Calculated properties

We ran PET-OMat-S (machine-learned potential) on orthorhombic ordered In0.5Ga0.5Se0.75S0.25 in No. 42 and found that its volume is 26.2 Å³/atom.
We ran r²SCAN on InSbS2 in R-3m and found that its volume is 24.9 Å³/atom.
When tetragonal BeTl2GeTe4 in No. 121 is calculated with GGA-PBEsol, the volume is 28.4 Å³/atom.
We ran r²SCAN on FeRuPd6Ni4 in C2/m and found that its volume is 13.4 Å³/atom.
When La8Pt2Se2TeS3 in C2/m is calculated with r²SCAN, the volume is 28.2 Å³/atom.
We ran SevenNet-0 (machine-learned potential) on LaAlPbGe in P3m1 and found that its volume is 27.2 Å³/atom.
We ran MACE-MPA-0 (machine-learned potential) on cubic V3Mn in No. 225 and found that its volume is 12.7 Å³/atom.
When tetragonal WPd4 in No. 87 is calculated with r²SCAN, the volume is 14.8 Å³/atom.
When TiV5 in P2/m is calculated with r²SCAN, the volume is 13.9 Å³/atom.
When monoclinic Ni4Au2Si7 in No. 12 is calculated with r²SCAN, the volume is 13.8 Å³/atom.
When orthorhombic Mg2La3Cd in No. 38 is calculated with PET-OMat-S (machine-learned potential), the volume is 29.6 Å³/atom.
When orthorhombic Cr3Pt5 in No. 65 is calculated with HSE, the volume is 15.0 Å³/atom.
We ran r²SCAN on tetragonal CaCo2Sb2 in No. 139 and found that its volume is 20.0 Å³/atom.
When monoclinic ordered Ba1.5Sr0.5SH2 in No. 8 is calculated with PET-MAD-S 1.6 (machine-learned potential), the volume is 24.4 Å³/atom.
We ran HSE on orthorhombic ordered LaScHf0.5Zr0.5Pt2 in No. 21 and found that its volume is 23.0 Å³/atom.
We ran PET-OMat-S+D3(BJ) (machine-learned potential) on monoclinic Cu2ZrSe3 in No. 11 and found that its volume is 20.4 Å³/atom.